First-principles data

| formula | system | theory | remark | result |
|---|---|---|---|---|
| low-density amorphous InGaZnO4 (5.24 g/cm³) | Zn atom (neighbours O at 1.95, 2.03 and 2.09 Å; H at 1.53 Å; nearest metal Zn at 2.96 Å; 1.53 Å from the defect) at an O vacancy holding one H (charge -1; as H on metal; the missing O was bonded to 2 In and 1 Zn; nearest metals In at 1.6 Å, In at 1.8 Å, Zn at 2.2 Å, Zn at 2.6 Å and In at 3.4 Å) | r2SCAN | such values missed their lab check; a learned potential made the glass; metals trap two of the electrons, and in HSE06 such forms are almost never as stable as charge +1 | quadrupole coupling C_Q of ⁶⁷Zn -33.2 MHz; field-gradient asymmetry η 0.62 |
| α-cristobalite SiO2(101) with 4.9 single silanols per nm² | reaction O-Mg(C5H5)* + H2O → O-Mg(OH)* + CpH (co-reactant's ligand exchange; following O-H* + MgCp2 → O-Mg(C5H5)* + CpH; the grafted Mg is bonded to one O and one OH of the surface), 1.63 nm² cell | transition-state theory on ωB97M-V//r2SCAN+rVV10 with a CCSD(T) cluster correction | r2SCAN+rVV10 missed its lab check on barriers; the products lie above the transition state | log10 of the rate constant of crossing the barrier in s⁻¹ (from the adsorbed state, 400 °C) 7.4 |